* Pt<sub>3</sub>Au<sub>2</sub>Ag (Amm2, #38): PBEsol density of states within about 0.2 eV of the Fermi level 0.467 states/eV per atom, shear modulus (Hill average) 60.26 GPa, Young's modulus (Hill average) 165.4 GPa
* MoReS2Se2 (P21/m), sheet, 1 layer: LDA density of states within about 0.2 eV of the Fermi level 0.476 states/eV per atom
* PtCuAl<sub>4</sub>(110) surface (Cmme, #67), thickness t = 6.7 Å: PBE density of states within about 0.2 eV of the Fermi level 0.474 states/eV per atom
* ZrTa<sub>2</sub>C<sub>3</sub> (P-3m1, #164): LDA density of states within about 0.2 eV of the Fermi level 0.293 states/eV per atom
* α-zirconium monosilicide(001) surface (Pnma, #62), thickness t = 5.3 Å: PBEsol density of states within about 0.2 eV of the Fermi level 1.024 states/eV per atom
* NbSTe (R3m, #160), 2D sheet, 1-layer slab: PBE+D3(BJ) density of states within about 0.2 eV of the Fermi level 1.134 states/eV per atom
* Heusler VFe<sub>2</sub>Al(110) surface, thickness t = 6.0 Å: PBEsol (remark: doubtful) density of states within about 0.2 eV of the Fermi level 1.173 states/eV per atom
* PtGa, (110) surface slab, ~10 Å thick, outermost Ga replaced by Ge: PBEsol density of states within about 0.2 eV of the Fermi level 0.391 states/eV per atom
* PdPb<sub>2</sub>Sn<sub>2</sub>(100) surface (P2/c, #13), thickness t = 6.0 Å: PBEsol (remark: doubtful) density of states within about 0.2 eV of the Fermi level 0.408 states/eV per atom
* alpha-tantalum(111) surface, thickness t = 7.6 Å: r2SCAN density of states within about 0.2 eV of the Fermi level 1.152 states/eV per atom
* Ge<sub>5</sub>Sn (I-4m2, #119): PBEsol (remark: doubtful) density of states within about 0.2 eV of the Fermi level 0.045 states/eV per atom
* TaNbN (P4/nmm, #129): PBE density of states within about 0.2 eV of the Fermi level 0.597 states/eV per atom
* Sn<sub>3</sub>Ge<sub>2</sub>Pb(010) surface (Imm2, #44), thickness t = 20.1 Å: PBEsol density of states within about 0.2 eV of the Fermi level 0.233 states/eV per atom
* PtNiGeSi(100) surface (Pmn2<sub>1</sub>, #31), thickness t = 7.1 Å: PBEsol density of states within about 0.2 eV of the Fermi level 0.439 states/eV per atom
* dhcp silver(0001) surface, thickness t = 4.7 Å: WC (remark: doubtful: the k-mesh, or the interpolation on it, may be too coarse) density of states within about 0.2 eV of the Fermi level 0.302 states/eV per atom
* TiTaSi<sub>4</sub>(110) surface (C2/m, #12), thickness t = 10.2 Å: r2SCAN density of states within about 0.2 eV of the Fermi level 0.446 states/eV per atom
* Nb<sub>3</sub>Se<sub>2</sub>S<sub>4</sub> (P1, #1), 2D sheet, 1-layer slab: PBE density of states within about 0.2 eV of the Fermi level 0.853 states/eV per atom
* Ta3CN2 (Amm2), (010) surface, 13.8 Å film: PBE density of states within about 0.2 eV of the Fermi level 0.366 states/eV per atom
* TiCrC<sub>2</sub>(11-20) surface (R-3m, #166), thickness t = 5.9 Å: PBE (remark: doubtful) density of states within about 0.2 eV of the Fermi level 0.574 states/eV per atom
* HfNi, (001) surface slab, ~10 Å thick, outermost Hf replaced by Zr: PBE+SOC density of states within about 0.2 eV of the Fermi level 0.807 states/eV per atom
* molybdenum(110) surface (Im-3m, #229), thickness t = 8.8 Å: PBE density of states within about 0.2 eV of the Fermi level 0.909 states/eV per atom
* YAuPb(110) surface (F-43m, #216), thickness t = 11.9 Å: PBE density of states within about 0.2 eV of the Fermi level 0.446 states/eV per atom
* GeSi<sub>2</sub>C<sub>2</sub>Sn (I-4m2, #119): PBEsol density of states within about 0.2 eV of the Fermi level 0.186 states/eV per atom
* SrPtGe3 (I4mm), (100) surface, 6.7 Å film: PBEsol (remark: doubtful) density of states within about 0.2 eV of the Fermi level 0.459 states/eV per atom